First-principles data

[one-shot HSE06 on r2SCAN+rVV10 orbitals and geometries] freestanding (210)-oriented brookite (Pbca) TiO2 film 6 cation layers thick, indices based on a 9.2 × 5.4 × 5.1 Å unit cell, bare surfaces (remark: not checked against measurements; these methods wrongly put other TiO2 phases below rutile): energy relative to the bulk rutile (P42/mnm) phase = 106.7 meV per cation, energy of the crystal that it was cut from relative to the bulk rutile (P42/mnm) phase = -42.7 meV per cation